Simulation summary

[HSE06's gap, shifted by Allen-Heine-Cardona theory (r²SCAN) and a learned potential's expansion (of a structure that only it relaxed)] monoclinic Ba₃PO₂N₂H in No. 15: band gap at room temperature using r2SCAN phonons = 3.06 eV
[HSE06's gap, shifted by Allen-Heine-Cardona theory (r²SCAN) and a learned potential's expansion (of a structure that only it relaxed)] monoclinic InMgLiTe₃ in No. 9: band gap at room temperature using r2SCAN phonons = 2.18 eV
[HSE06's gap, shifted by Allen-Heine-Cardona theory (r²SCAN) and a learned potential's expansion (of a structure that only it relaxed)] trigonal ScAgS₂ in No. 156: band gap at room temperature using r2SCAN phonons = 2.42 eV